Within r²SCAN+U, Bi17W3O34 (space group P1) is found to have a theoretical bandgap energy of 1.8 eV. SrCaBi6 (space group P4/mmm) was studied in r²SCAN+rVV10, where its E_form equals -0.5 eV/atom. Rb2HgSe2 (space group Ibam) was studied in r²SCAN+rVV10, where its hole mass along the a-axis equals 1.8 m_0, its b-axis hole mass mh,b equals 2.6 m_0 and its effective hole mass along the crystallographic c axis equals 2.8 m_0. Within r2SCAN, Pt3Sb2S2 (space group I213) is found to have an E_form of -0.4 eV/atom.